Compound & Symmetry & System & Method & Remark & Net spin moment of the cell [μB] & Largest spin moment on one atom [μB] \\
\hline
La2MgSiO6 & R-3 & magnesium-site copper, 1 out of 7 & r2SCAN+rVV10 & - & 1 & 0.696 \\
RbMg4Sb3 & P4/mmm & neutral Sb vacancy (8-fold site), 32-atom cell & PBEsol+D3(BJ) & doubtful: the moment doesn't fit the electron count, so bands are partly filled on this k-mesh & 0.860 & 0.031 \\